When Hacac adsorbed on Rh(211) (Hacac: acetylacetone (enol)) is calculated with rev-vdW-DF2, the minimum adsorbate–surface C–Rh distance is 2.15 Å, the minimum adsorbate–surface O–Rh distance is 2.10 Å, the d_max(C-C) within the adsorbate is 1.50 Å and the length of the longest C-O bond within the adsorbed species is 1.35 Å.